Computed values

* InGaZnO4 quenched into the amorphous state at 3 K ps⁻¹, In atom (with a share of the trapped electrons; neighbours O at 2.20, 2.22 and 2.24 Å; nearest metal Zn at 2.96 Å; 3.88 Å from the defect) at interstitial H (charge -1; as a hydroxyl; nearest metals Zn at 2.3 Å, Ga at 2.3 Å, In at 2.5 Å, Ga at 2.8 Å and In at 2.8 Å): LAK on r²SCAN geometries (remark: such values missed their lab check, which had only other elements; a learned potential made the glass; it may ionize in a larger cell; metals trap two of the electrons, and in HSE06 such forms are almost never as stable as charge +1) quadrupole coupling constant C_Q of ¹¹⁵In -296 MHz, η_Q 0.79
* amorphous In-Zn-O with In:Zn = 1:2, In atom (bonded to 6 O at 2.13 to 2.34 Å), quenched, defect-free, sample ID 1: r²SCAN with semicore states (remark: such values missed their lab check, which had only other elements; a learned potential made the glass) quadrupole coupling constant C_Q of ¹¹⁵In -84 MHz
* a-InGaZnO (In:Ga:Zn = 2:1:2), In atom (with a share of the trapped electrons; neighbours O at 2.12, 2.19, 2.39 and 2.42 Å; nearest metal In at 3.10 Å; 1.85 Å from the defect) at an O vacancy (charge 0; the missing O was bonded to 3 In; nearest metals In at 1.8 Å, In at 1.9 Å, In at 2.5 Å, In at 3.2 Å and Zn at 3.5 Å): LAK on r²SCAN geometries (remark: such values missed their lab check, which had only other elements; a learned potential made the glass) quadrupole coupling constant C_Q of ¹¹⁵In 261 MHz, η_Q 0.30
* amorphous In-Ga-Zn oxide (In:Ga:Zn = 10:1:1), In atom (bonded to 5 O at 2.00 to 2.17 Å), defect-free, quenched sample 1: r²SCAN with semicore states (remark: such values missed their lab check, which had only other elements; a learned potential made the glass; the sign means little, as η is near 1) quadrupole coupling constant C_Q of ¹¹⁵In 214 MHz
* amorphous In-Ga-Zn oxide (In:Ga:Zn = 5:1:6), In atom (bonded to 6 O; to 5 O without the defect; 3.75 Å from the defect) at an O vacancy (charge 0; the missing O was bonded to 3 In; nearest metals In at 1.3 Å, In at 2.2 Å, In at 3.0 Å, Zn at 3.3 Å and In at 3.3 Å): r²SCAN (remark: such values missed their lab check, which had only other elements; a learned potential made the glass; includes a lasting rearrangement of the glass) quadrupole coupling constant C_Q of ¹¹⁵In 195 MHz, η_Q 0.27
* amorphous In-Ga-Zn oxide (In:Ga:Zn = 2:1:1), In atom (bonded to 5 O; 2.69 Å from the defect) at interstitial H (charge +1; as a hydroxyl; nearest metals Zn at 2.4 Å, Ga at 2.5 Å, In at 2.7 Å, Zn at 2.8 Å and Ga at 3.1 Å): LAK on r²SCAN geometries (remark: such values missed their lab check, which had only other elements; a learned potential made the glass) quadrupole coupling constant C_Q of ¹¹⁵In -471 MHz
* In2O3 in the amorphous state, In atom (bonded to 5 O; 3.04 Å from the defect) at interstitial H (charge -1; as a hydroxyl; nearest metals In at 2.7 Å, In at 2.8 Å, In at 2.9 Å, In at 3.0 Å and In at 3.1 Å): HSE06 on r²SCAN geometries (remark: such values missed their lab check, which had only other elements; a learned potential made the glass; it may ionize in a larger cell; metals trap two of the electrons, and in HSE06 such forms are almost never as stable as charge +1; the sign means little, as η is near 1) quadrupole coupling constant C_Q of ¹¹⁵In -147 MHz
* amorphous In-Ga-O with In:Ga = 3:1, In atom (bonded to 6 O at 2.08 to 2.58 Å), quenched, defect-free, sample ID 2: HSE06 on r²SCAN geometries (remark: such values missed their lab check, which had only other elements; a learned potential made the glass; the sign means little, as η is near 1) quadrupole coupling constant C_Q of ¹¹⁵In -313 MHz
* amorphous In-Zn-O with In:Zn = 1:1, In atom (bonded to 6 O; 3.83 Å from the defect) at an O vacancy (charge +2; the missing O was bonded to 1 In and 3 Zn; nearest metals Zn at 1.9 Å, In at 2.1 Å, Zn at 2.2 Å, Zn at 3.1 Å and Zn at 3.2 Å): HSE06 on r²SCAN geometries (remark: such values missed their lab check, which had only other elements; a learned potential made the glass) quadrupole coupling constant C_Q of ¹¹⁵In -121 MHz
* a-InGaZnO (In:Ga:Zn = 1:1:2), In atom (bonded to 6 O at 2.06 to 2.29 Å), quenched, defect-free, sample ID 4: r²SCAN (remark: such values missed their lab check, which had only other elements; a learned potential made the glass) quadrupole coupling constant C_Q of ¹¹⁵In 165 MHz, η_Q 0.29
* a-InGaZnO (In:Ga:Zn = 1:2:1), In atom (neighbours O at 2.07, 2.09, 2.14, 2.18 and 2.28 Å; nearest metal Ga at 2.88 Å; 2.44 Å from the defect) at interstitial H (charge +1; as a hydroxyl; nearest metals Zn at 2.4 Å, Ga at 2.4 Å, In at 2.4 Å, Ga at 2.8 Å and In at 2.8 Å): HSE06 on r²SCAN geometries (remark: such values missed their lab check, which had only other elements; a learned potential made the glass) quadrupole coupling constant C_Q of ¹¹⁵In 325 MHz, η_Q 0.85
* a-InGaZnO (In:Ga:Zn = 4:1:1), In atom (with a share of the trapped electrons; neighbours O at 2.10, 2.15, 2.18 and 2.33 Å; nearest metal In at 3.04 Å; 5.82 Å from the defect) at interstitial H (charge -1; as a hydroxyl; nearest metals Ga at 2.4 Å, In at 2.6 Å, In at 2.7 Å, In at 2.8 Å and In at 3.2 Å): LAK on r²SCAN geometries (remark: such values missed their lab check, which had only other elements; a learned potential made the glass; metals trap two of the electrons, and in HSE06 such forms are almost never as stable as charge +1; includes a lasting rearrangement of the glass) quadrupole coupling constant C_Q of ¹¹⁵In 278 MHz, η_Q 0.30